monoclinic TlFe2Cl6 (C2, No. 5); HSE06; max. abs. magnetic moment per Fe atom (within atomic spheres): 3.90 Bohr magnetons; max. abs. magnetic moment per Cl atom (within atomic spheres): 0.17 Bohr magnetons
CaAl2O(BO3)2 (R32); r²SCAN; shear elastic modulus: 34.7 GPa; Young's modulus (Y): 93.5 GPa; Poisson's ratio ν: 0.35; ρ_calc: 2.41 g/cm³; B: 100 GPa; universal elastic anisotropy index: 4.3
tetragonal Sr2Pt4Zn3Ge (P-4m2, No. 115); r²SCAN; width of the hyperbolic frequency range: 0.00 eV; mean ε2 over 800–2500 nm (interband only, no Drude term): 38
Zr3Mn2Rh (P4/mmm); r²SCAN; average net Bader charge per Zr atom: 1.14 e; average net Bader charge per Mn atom: -0.89 e; average net Bader charge per Rh atom: -1.64 e
tetragonal Pt6ZnBi (P4/mmm, No. 123); r²SCAN; Zn-site V_zz: -0.27 ×10²¹ V/m²; EFG asymmetry parameter η at the Zn site: 0.00; abs(C_Q) for Zn: 0.791 MHz; frequency of the uppermost Zn NQR line: 0.237 MHz; Bi-site V_zz: 11.4 ×10²¹ V/m²; EFG asymmetry parameter η at the Bi site: 0.00
tetragonal Zr6ZnGa (P4/mmm, No. 123); r²SCAN; ⟨V_Bader⟩(Zr): 19.4 Å³; ⟨V_Bader⟩(Zn): 22.9 Å³; ⟨V_Bader⟩(Ga): 24.8 Å³
monoclinic K2Cu2MgCl6 (C2/m, No. 12); r2SCAN+rVV10; abs(C_Q) for Cu: 64.1 MHz; frequency of the uppermost Cu NQR line: 32.1 MHz; Mg-site V_zz: 0.51 ×10²¹ V/m²; EFG asymmetry parameter η at the Mg site: 0.38; abs(C_Q) for Mg: 2.43 MHz; frequency of the uppermost Mg NQR line: 0.710 MHz
C16H13BN2 (P21); r2SCAN+rVV10; ⟨V_Bader⟩(C): 10.9 Å³; ⟨V_Bader⟩(H): 6.3 Å³; ⟨V_Bader⟩(B): 2.4 Å³; ⟨V_Bader⟩(N): 16.5 Å³
triclinic CuPH2Se4 (P1, No. 1); r²SCAN; selenium 4p band centre (filled states only, valence band top at zero): -3.17 eV
cubic Gd4PtCd (F-43m, No. 216); r²SCAN; electron occupation of the 5d subshell per gadolinium atom: 2.2; band center ε_5d − E_F of occupied Gd states: -1.67 eV; electron occupation of the 4f subshell per gadolinium atom: 7.0; band center ε_4f − E_F of occupied Gd states: -5.65 eV; electron occupation of the 5d subshell per platinum atom: 8.9; band center ε_5d − E_F of occupied Pt states: -3.89 eV
Sr2IrSn8 (P4/mmm); r²SCAN; interband part of Im ε(ω) at a photon energy of 0.5 eV: 104; interband part of Im ε(ω) at a photon energy of 0.75 eV: 92; interband part of Im ε(ω) at a photon energy of 1 eV: 78; interband part of Im ε(ω) at a photon energy of 1.25 eV: 54; interband part of Im ε(ω) at a photon energy of 1.5 eV: 40; interband part of Im ε(ω) at a photon energy of 2 eV: 24
CaZrNi10 (Pmmm); r²SCAN; average net Bader charge per Ca atom: 1.35 e; average net Bader charge per Zr atom: 1.78 e; average net Bader charge per Ni atom: -0.31 e